Calculated properties

1. hexagonal TaB2, Ti-on-Ta substitution, substituted fraction x = 1/8: PBEsol density of states within about 0.4 eV of the Fermi energy 0.301 states/eV per atom
2. BaRh3Ge2 in P6/mmm, #191: rev-vdW-DF2 density of states within about 0.4 eV of the Fermi energy 0.370 states/eV per atom
3. Ag2GeTe3 in Cm: r2SCAN density of states within about 0.4 eV of the Fermi energy 0.252 states/eV per atom
4. La3LuTe2SeS in Pm, #6: r2SCAN density of states within about 0.4 eV of the Fermi energy 0.471 states/eV per atom, G_H 33.50 GPa, aggregate Young's modulus Y (VRH) 86.30 GPa, E_mix (ref. La4Te2SeS and Lu4Te2SeS, both P2/m) 11.90 meV/atom, isotropic Poisson ratio (VRH) 0.288, aggregate compressional wave velocity V_P 4.043 km s⁻¹
5. TiSnS2Se2 in Imm2, #44: PBEsol density of states within about 0.4 eV of the Fermi energy 0.322 states/eV per atom
6. Ni3Au4 in I4/mmm, #139, Ga-on-Au substitution (13-fold site), substituted fraction x = 1/20: r2SCAN+rVV10 density of states within about 0.4 eV of the Fermi energy 0.860 states/eV per atom, total magnetic moment per cell 4.355 μB, largest on-site spin moment 0.692 μB
7. ordered W0.6Mo0.4Si2 in I4/mmm, #139, As-on-Si substitution (site 3 of 5), 5% As doping: PBEsol density of states within about 0.4 eV of the Fermi energy 0.168 states/eV per atom
8. Ca2Au4InAl3 in P-4m2, #115, neutral antisite In on the Au sublattice (site 1 of 3), cell size N_atoms = 30: r2SCAN density of states within about 0.4 eV of the Fermi energy 0.380 states/eV per atom
9. Pt3Ni5Ge3Si5 in Cm, #8, Ag-on-Ni substitution (next to 3 Ge, 3 Ni, 1 Pt and 3 Si), substituted fraction x = 1/10: PBEsol density of states within about 0.4 eV of the Fermi energy 0.321 states/eV per atom
10. MnPd5Bi in P4/mmm, neutral Pd vacancy (12-fold site), 28-atom cell: r2SCAN density of states within about 0.4 eV of the Fermi energy 0.412 states/eV per atom, spin polarisation in the vicinity of the Fermi level 6.55 %, total magnetic moment per cell 18.82 μB, largest on-site spin moment 4.324 μB
11. RhSi2 in Cmce, #64: HISS (remark: doubtful) density of states within about 0.4 eV of the Fermi energy 0.245 states/eV per atom
12. Fe3B2 in P4/mbm, #127, Ni-on-Fe substitution (4-fold site), substituted fraction x = 1/24: r2SCAN density of states within about 0.4 eV of the Fermi energy 0.393 states/eV per atom, spin polarisation in the vicinity of the Fermi level -25.61 %, total magnetic moment per cell 55.01 μB, largest on-site spin moment 2.754 μB